First-principles data

Bi₂STeI₂, Br(I) (site 2 of 2) in a sheet, 1 in 12 / HSEsol (remark: doubtful) / ionization energy: 6.69 eV
Sb₂AsSe₂ (space group #12), P(Sb) (3-fold site), 1 in 12 / r2SCAN+D3(BJ) / substitution energy: 0.51 eV
barium aluminum tin oxide (Ba₃AlSn₂O₉) (space group #164), neutral Hᵢ, 30-atom cell / HSE06 / density of states within about 0.4 eV of the Fermi level: 0.363 states/eV per atom
nickel hafnium germanide (Ni₆HfGe₄) (space group #187), Au(Ni) (11-fold site), 1 in 18 / MACE-MPA-0 (machine-learned potential) / substitution energy: 1.23 eV
PbHg3Te4 (space group P-43m), Sb substituting for Pb, 1 in 4 / LDA (remark: doubtful) / substitution energy: 0.85 eV
Ca-Hg-Sn compound CaHgSn (space group #186), (101̄0) slab, 4.2 Å film / BEEF-vdW (remark: doubtful: it includes the strain energy of another functional's geometry) / surface energy: 0.69 J/m2
Y5Ir4In (space group P4/mmm) / r2SCAN+SOC / density of states within about 0.4 eV of the Fermi level: 0.434 states/eV per atom
SrHN (space group Cmcm), (001) surface, 10.8 Å film / LDA (remark: doubtful: it includes the strain energy of another functional's geometry) / surface energy: 0.42 J/m2
Rb-Na-Bi compound RbNa₂Bi (space group #59) / vdW-DF (remark: doubtful: it includes the strain energy of another functional's geometry) / formation energy: -0.48 eV/atom
yttrium manganese selenide (Y₂MnSe₄) (space group #227), neutral Seᵢ, 28-atom cell / evGW@r2SCAN / calculated widest gap near the Fermi level: 1.778 eV / calculated gap between filled and empty levels: 1.778 eV
MgScZr2, (110) film, about 9 Å thick, with Cd for the outermost Mg / HISS+SOC / work function: 3.47 eV
cesium strontium manganese bromide (Cs₂SrMnBr₆) (space group #164), neutral Mnᵢ, 30-atom cell / r2SCAN / calculated widest gap near the Fermi level: 0.949 eV / calculated gap between filled and empty levels: 0.480 eV